First-principles data

Formula  Space group  Case  Theory  S at carrier concentration 1e+18 cm⁻³ and T = 600 K [μV/K]  S at carrier concentration 1e+19 cm⁻³ and T = 600 K [μV/K]  S at carrier concentration 1e+20 cm⁻³ and T = 600 K [μV/K]  S at carrier concentration 1e+21 cm⁻³ and T = 600 K [μV/K]
claudetite II (As2O3)  P21/c  electrons  HSE06 + SOC  -672  -474  -282  -120